Calculated properties

Q: What does RPBE give for an undercoordinated In with one dangling bond, two bonds to As and one to O near the interface of HfO2-capped, In-terminated InAs(001) (0.3 Å into the InAs from interface 1, the upper cation-terminated (001) face of InAs against HfO2, total charge 0, reaction: among the atoms of In• + HF, a step that breaks As-In and F-H and forms As-H) (remark: one path at one site in one model; not checked against measurements)?
A: The energy of the initial state with respect to the neutral dangling bond plus free HF is 0.54 eV and the formation energy of the final state from the neutral dangling bond and gas-phase HF is 0.25 eV.

Task: estimate the LC-ωPBE result for a Ga dangling bond (backed by three N) near the interface of HfO2 on GaN(0001) (0.7 Å into the GaN from interface 1, the Ga face, (0001), of GaN against HfO2, total charge 0, reaction: Ga• + HF → Ga-F + H) (remark: one path at one site in one model; the released atom ends up bonded, not free; not checked against measurements).
Answer: energy of the initial state with respect to the neutral dangling bond plus free HF -0.11 eV and E_TS relative to neutral DB + HF(g) 0.58 eV